Formula  Symmetry  Theory  Mean Bader effective charge QB of Zr [e]  Mean Bader effective charge QB of Nb [e]  Mean Bader effective charge QB of Ru [e]  Mean Bader effective charge QB of Si [e]
Zr2NbRu5Si2  No. 127  r2SCAN meta-GGA  1.74  1.24  -1.15  0.52